Calculations on trigonal Cs2RbSn3I9 (P-3m1, no. 164) with DFT-PBE yield a mean atomic volume of 49.4 Å³ per atom.

With PBE0@PBE, we obtain for the (11-20) surface of rhombohedral Li4PCl (R-3m, no. 166) (4.2-Å-thick slab) a calculated E_g^dir of 3.082 eV.

With DFT-PBEsol, we obtain for Ge substituting for Si (next to 2 Ni and 4 Pt) in Pt3NiSi4 (Pm) (1 in 16) a DOS near E_F (about ±0.4 eV) of 0.284 states/eV per atom.

Calculations on a sheet of TaSe2 (P63/mmc) (4 layers) with optB88-vdW yield a cleaving energy of 0.42 J/m^2.

With WC, we obtain for the (001) surface of ZnSiO3 (C2/m) (11.0 Å film) (remark: doubtful: it includes the strain energy of another functional's geometry) a surface energy γ of 0.87 J/m^2.

Calculations on the (100) surface of CoNiSi4 (Pmmn) (7.5 Å film) with DFT-PBE yield a DOS near E_F (about ±0.2 eV) of 0.409 states/eV per atom.

Calculations on the (10-10) surface of wurtzite CdSe (18.6-Å-thick slab) with HSE06@PBE yield a calculated E_g^dir of 1.745 eV. When bulk CdSe (wurtzite, P63mc) is measured, the band gap is 1.73 eV (at Γ).

With DFT-r2SCAN, we obtain for Al substituting for Sn in SnSe2O6 (Pa-3) (1 in 4) a net magnetic moment of the simulation cell (spin only) of 0.999 μ_B and a maximum site-projected spin moment of 0.093 μ_B.

With PET-MAD-S 1.6 (machine-learned potential), we obtain for the (110) surface of tetragonal Pb5S4Se (I4/mmm, no. 139) (5.9-Å-thick slab) a surface energy γ of 0.14 J/m^2.

With HSE06@PBE, we obtain for the (100) surface of CsCNO (Pnma) (3.9 Å film) a calculated E_g^dir of 5.708 eV.

With DFT-HSE06, we obtain for monoclinic Ga5P4As (Cm, no. 8) a calculated electronic band gap of 2.02 eV. In experiments on GaP0.8As0.2 (alloy, F-43m), the band gap is 2.06 eV (polycrystal, indirect, photovoltaic and luminescence).

With PET-OMat-S (machine-learned potential), we obtain for orthorhombic ZrGa2 (Cmmm, no. 65) a formation energy of -0.57 eV per atom.

With optB88-vdW, we obtain for the (001) surface of monoclinic CaAgZn (C2/m, no. 12) (21.1-Å-thick slab) a DOS near E_F (about ±0.2 eV) of 0.537 states/eV per atom.

With PBE+D3(BJ), we obtain for the (110) surface of zinc-blende GaAs (10.2-Å-thick slab) an electron affinity (EA) of 4.07 eV. Experiment gives it an electron affinity of 4.07 eV (single crystal, (110) face, photoelectric threshold minus gap).

Calculations on a neutral Al vacancy (next to 1 P and 3 Sb) in trigonal Al2PSb (P3m1, no. 156) (36-atom supercell) with DFT-r2SCAN yield a calculated largest gap near E_F of 0.416 eV and a calculated HOMO-LUMO energy gap ΔE_HL of 0.000 eV.

Calculations on bcc W with rev-vdW-DF2 yield a DOS near E_F (about ±0.4 eV) of 0.500 states/eV per atom.

With PET-OMAD-S (machine-learned potential), we obtain for a neutral Ge vacancy (site 2 of 4) in Sn2Ge2SSe3 (Pm) (32-atom cell, from the pure elements) (remark: doubtful: it includes the strain energy of another functional's geometry) an energy of formation of 1.35 eV.

Calculations on a (10-10) film of Sc2VN3 (about 8 Å thick ({211} on the underlying cubic axes), with In for the outermost Sc) with DFT-r2SCAN yield a DOS near E_F (about ±0.2 eV) of 0.186 states/eV per atom, a spin polarization near the Fermi level of 28.43 % and a maximum site-projected spin moment of 1.124 μ_B.

Calculations on the (001) surface of tetragonal rutile VO2 (4.2-Å-thick slab) with DFT-PBEsol yield a nearest-neighbor distance averaged over all atoms of 1.800 Å, a z_max − z_min of the slab's atomic positions of 2.708 Å and a shortest interatomic distance d_min of 1.792 Å.

With PET-OMat-S (machine-learned potential), we obtain for Mn3VFe4Co4Si4 (P-43m) a shear sound speed (polycrystalline) of 3.696 km/s and a Debye temperature from elastic wave velocities of 550.9 K.

With DFT-PBE, we obtain for a thin film exposing the (11-20) face of GaP (ca. 8 Å thick, outermost phosphorus exchanged for arsenic) an ionization energy of 5.30 eV.

Calculations on Mg3AsP (Cmme) with DFT-PBEsol yield a compression modulus of 56 GPa.

With PBE+D3, we obtain for rhombohedral In2TeSe (R3m, no. 160) (remark: doubtful: it includes the strain energy of another functional's geometry) a formation energy of -0.45 eV per atom.

With DFT-PBE, we obtain for the (11-20) surface of rhombohedral BiAlO3 (R3c, no. 161) (5.4-Å-thick slab) a calculated E_g^dir of 2.483 eV.